formula, system, method, remark, "intrinsic coercive field from the maximum slope of the switching path, forward [MV/cm]", "theoretical intrinsic coercivity from the steepest slope of the polarization-reversal path, backward [MV/cm]"
"Ti,C-codoped wurtzite AlN with 2.08% of the cation sites occupied by Ti and 2.08% of the anion sites by C", "stress-free, one quasi-random Al47TiCN47 cell, uniform polarization reversal through the layered hexagonal structure", r²SCAN, the same calculation in r2SCAN+rVV10 missed its lab check; real films switch at far lower fields, 31.2, 29.6
"wurtzite AlN with Mg on 12.5% of the cation sites and Zr on 12.5% of the cation sites, with the dopants filling adjacent basal planes in turn", "stress-free, Al36Mg6Zr6N48 cell, uniform polarization reversal through the layered hexagonal structure", r²SCAN, the same calculation in r2SCAN+rVV10 missed its lab check; real films switch at far lower fields, 26.7, 26.7
"Hf0.5Zr0.5O2:(Si,Ce) in the polar Pca2₁ phase, on 3.12% and 3.12% of cation sites respectively", "stress-free, one quasi-random Hf15Zr15SiCeO64 cell, uniform polarization reversal with the polar and spacer layers swapping roles", r2SCAN+rVV10, this method missed its lab check; another path to the same state is lower; real films switch at far lower fields, 12.9, 14.1
"Hf0.5Zr0.5O2:(Sr,Nb) in the polar Pca2₁ phase, on 6.25% and 12.5% of cation sites respectively", "stress-free, one quasi-random Hf13Zr13Nb4Sr2O64 cell, uniform polarization reversal with the polar and spacer layers swapping roles", r²SCAN, the same calculation in r2SCAN+rVV10 missed its lab check; another path to the same state is lower; real films switch at far lower fields, 7.3, 6.6
wurtzite AlN with Ca on 16.7% of the cation sites and Ti on 16.7% of the cation sites, "(0001) film at -2% biaxial strain, one quasi-random Al32Ca8Ti8N48 cell, uniform polarization reversal through the layered hexagonal structure", r²SCAN, the same calculation in r2SCAN+rVV10 missed its lab check; real films switch at far lower fields, 40.4, 40.0
"Hf0.5Zr0.5O2:(Mg,W) in the polar Pca2₁ phase, on 6.25% and 6.25% of cation sites respectively", "stress-free, one quasi-random Hf14Zr14Mg2W2O64 cell, uniform polarization reversal with the polar and spacer layers swapping roles", PBEsol, the same calculation in r2SCAN+rVV10 missed its lab check; another path to the same state is lower; real films switch at far lower fields, 12.5, 11.8
w-AlN with 6.25% Si and 2.08% compensating vacancies on the cation sublattice, "(0001) film at 0% biaxial strain, one quasi-random Al44Si3N48 cell, uniform polarization reversal through the layered hexagonal structure", LDA, the same calculation in r2SCAN+rVV10 missed its lab check; real films switch at far lower fields, 35.1, 35.0
Mg-doped polar orthorhombic ZrO2 (Pca2₁) with Mg on 6.25% of cation sites and charge-compensating vacancies on 3.12% of O sites, "(111) film at 0% biaxial strain, one quasi-random Zr30Mg2O62 cell, uniform polarization reversal with oxygen crossing the cation planes, through Pbcm", r²SCAN, the same calculation in r2SCAN+rVV10 missed its lab check; real films switch at far lower fields, 17.8, 15.3
wurtzite-phase AlN in which phosphorus occupies 4.17% of the anion positions, "stress-free, Al48P2N46 cell, uniform polarization reversal through the layered hexagonal structure", PBEsol, the same calculation in r2SCAN+rVV10 missed its lab check; real films switch at far lower fields, 32.3, 32.4
"ZrO2:(La,H) in the polar Pca2₁ phase, 6.25% cation-site La and 3.12% anion-site H", "stress-free, one quasi-random Zr30La2O62H2 cell, uniform polarization reversal with the polar and spacer layers swapping roles", r2SCAN+rVV10, this method missed its lab check; real films switch at far lower fields, 10.0, 7.0
Y-doped polar orthorhombic Hf0.5Zr0.5O2 (Pca2₁) with Y on 12.5% of cation sites and charge-compensating vacancies on 3.12% of O sites, "(001) film at -2% biaxial strain, one quasi-random Hf14Zr14Y4O62 cell, uniform polarization reversal with oxygen crossing the cation planes, through Pbcm", PBEsol, the same calculation in r2SCAN+rVV10 missed its lab check; real films switch at far lower fields, 22.5, 26.7
Sr-doped polar orthorhombic Hf0.25Zr0.75O2 (Pca2₁) with Sr on 3.12% of cation sites and charge-compensating vacancies on 1.56% of O sites, "stress-free, one quasi-random Zr24Hf7SrO63 cell, uniform polarization reversal with the polar and spacer layers swapping roles", LDA, the same calculation in r2SCAN+rVV10 missed its lab check; real films switch at far lower fields, 9.5, 8.6
polar orthorhombic (Pca21) HfO2 with Al on 6.25% of the cation sites and Mo on 3.12% of the cation sites, "stress-free, one quasi-random Hf29Al2MoO64 cell, uniform polarization reversal with the polar and spacer layers swapping roles", r²SCAN, the same calculation in r2SCAN+rVV10 missed its lab check; real films switch at far lower fields, 11.2, 14.2
Nd-doped polar orthorhombic ZrO2 (Pca2₁) with Nd on 6.25% of cation sites and charge-compensating vacancies on 1.56% of O sites, "(111) film at 0% biaxial strain, one quasi-random Zr30Nd2O63 cell, uniform polarization reversal with oxygen crossing the cation planes, through Pbcm", r²SCAN, the same calculation in r2SCAN+rVV10 missed its lab check; real films switch at far lower fields, 15.4, 14.7
polar orthorhombic (Pca21) Hf0.5Zr0.5O2 with Si on 3.12% of the cation sites and uncompensated vacancies on 3.12% of the O sites, "stress-free, one quasi-random Zr16Hf15SiO62 cell, uniform polarization reversal with oxygen crossing the cation planes, through Pbcm", LDA, the same calculation in r2SCAN+rVV10 missed its lab check; real films switch at far lower fields, 17.6, 12.9
"polar orthorhombic HfO2 (Pca2₁) with N on 3.12% of anion sites, charge-compensated by vacancies on 1.56% of O sites", "(001) film at 0% biaxial strain, Hf32O61N2 cell, uniform polarization reversal through the tetragonal structure", r²SCAN, the same calculation in r2SCAN+rVV10 missed its lab check; real films switch at far lower fields, 16.9, 13.3